First-principles data

Task: estimate the PBEsol+D3(BJ) result for the point defect Pb_{Ga} in a sheet of AlGaTe2 (20% Pb doping).
Answer: total spin magnetic moment of the cell 0.999 μB and largest local magnetic moment (spin contribution) 0.201 μB

Q: What does r2SCAN give for a neutral S vacancy in tetragonal ZrOS [P4/nmm] (48-atom cell)?
A: The calculated largest eigenvalue gap in the neighborhood of the Fermi level is 1.341 eV and the calculated occupied-unoccupied gap is 0.000 eV.

Q: What does PBEsol give for the point defect P_{B} in ThB2C [R-3m] (1 in every 12 substituted)?
A: The near-Fermi-level density of states (DOS, window half-width ≈ 0.4 eV) is 0.328 states/eV per atom.

Q: What does LDA give for In3PbAl8 [P-3m1]?
A: The formation enthalpy is 0.17 eV per atom.